Simulation summary

crystal & case & method & remark & result \\
\hline
amorphous InGaZnO4 cooled from the melt at 270 K/ps & O atom (neighbours Zn at 1.91 Å (which has 3 O), In at 2.00 Å (4 O), In at 2.13 Å (5 O); 2.77 Å from the defect) at an O vacancy holding one H (charge +1; as H on metal; the missing O was bonded to 1 In, 1 Ga and 2 Zn; nearest metals Ga at 1.9 Å, Zn at 2.4 Å, Zn at 2.5 Å, In at 2.8 Å and Ga at 3.3 Å) & HSE06 ΔSCF on r2SCAN geometries & not checked against measurements; a learned potential made the glass; without the cell's charged background, about 0.2 eV higher per unit of positive charge & oxygen 1s core-level binding energy minus its mean value in the film without defects -0.01 eV \\
(101) face of alpha-cristobalite SiO2 carrying 4.9 hydroxyls per square nanometre as single silanols & O atom (in Cl3GeH2HfO3; bonded to H and Ge; accepting an H bond from O, donating an H bond to O; one of 2 alike) of the adsorbed product of the step Ge-O-H* + HfCl4 → Ge-O-HfCl3* + HCl (earlier: GeCl4 binds at O-H and loses Cl as HCl, then H2O replaces the grafted group's Cl with OH, releasing HCl (three times)), adsorbed at an areal density of 0.61/nm² & HSE06 ΔSCF on r2SCAN+rVV10 geometries & not checked against measurements; the product may have lower forms & ΔEB(O 1s) relative to O bound to 2 H in H2O(g) -2.02 eV \\